With r2SCAN, we obtain for Ac4Mn3AlSi4B12 (C222) a total magnetic moment per atom of 0.00 Bohr magnetons per atom.

Calculations on MgFeGa (Pmma) with r2SCAN yield a total magnetic moment per atom of 0.00 Bohr magnetons per atom.

Calculations on ScMoN<sub>2</sub> (P6<sub>3</sub>mc) with r2SCAN yield a total magnetic moment per atom of 0.00 Bohr magnetons per atom.

Calculations on MnFeSn (Pnma) with r2SCAN (remark: the magnetic order is undecided) yield a total magnetic moment per atom of 2.01 Bohr magnetons per atom.

With r²SCAN+rVV10, we obtain for Fe<sub>4</sub>CoNiPd<sub>2</sub>Al<sub>8</sub> (I4/mmm) a total magnetic moment per atom of 0.16 Bohr magnetons per atom.

With r2SCAN, we obtain for Mg3Co4Ge3 (I4/mmm) (remark: the magnetic order is undecided) a total magnetic moment per atom of 0.00 Bohr magnetons per atom.

With r²SCAN+rVV10, we obtain for Cu<sub>3</sub>AgPO<sub>2</sub> (P1) (remark: the magnetic order is undecided) a total magnetic moment per atom of 0.03 Bohr magnetons per atom.

With r²SCAN+rVV10, we obtain for RuWO<sub>6</sub> (C2/m) a total magnetic moment per atom of 0.00 Bohr magnetons per atom.

With r²SCAN+rVV10, we obtain for CuPI<sub>5</sub> (P1) a total magnetic moment per atom of 0.00 Bohr magnetons per atom.

With r2SCAN, we obtain for W<sub>3</sub>Ge<sub>2</sub> (P4/mmm) a total magnetic moment per atom of 0.00 Bohr magnetons per atom.

With PBEsol, we obtain for TiCrCuAl (F-43m) a total magnetic moment per atom of 0.14 Bohr magnetons per atom.

Calculations on silicon(IV) sulfide (R-3m) with vdW-DF-cx yield a total magnetic moment per atom of 0.00 Bohr magnetons per atom.

With r²SCAN+U, we obtain for Ba<sub>2</sub>Mn<sub>2</sub>Fe<sub>7</sub>AlO<sub>16</sub> (P2) a total magnetic moment per atom of 0.00 Bohr magnetons per atom.

With r²SCAN+rVV10, we obtain for KFe<sub>2</sub>S<sub>3</sub> (Cmcm) a total magnetic moment per atom of 0.00 Bohr magnetons per atom.

Calculations on ScNi<sub>4</sub>Si<sub>3</sub> (Cmc2<sub>1</sub>) with r2SCAN yield a total magnetic moment per atom of 0.00 Bohr magnetons per atom.

Calculations on AgPdNbO<sub>4</sub> (C2) with r2SCAN yield a total magnetic moment per atom of 0.00 Bohr magnetons per atom.